Calculated properties

Task: estimate the PBEsol ΔSCF on r2SCAN+rVV10 geometries result for a C atom (in C4H13N2Zr; bonded to 3 H and N; C-N 1.45 Å; one of 3 alike) of the adsorbed product of the step O-Zr(NMe2)3* → O-ZrH(NMe2)2* + MeN=CH2 (earlier: Zr(NMe2)4 binds at O-H and loses NMe2 as HNMe2) on (101)-oriented α-cristobalite SiO2 with a single-silanol surface concentration of 4.9 × 10¹⁴ cm⁻² (adsorbed at an areal density of 0.61/nm²) (remark: its lab check passed, but had no case like this; the product may have lower forms).
Answer: C 1s XPS peak position on a binding-energy scale zeroed at the adsorbate-free surface's vacuum level and calibrated with one measured line 290.87 eV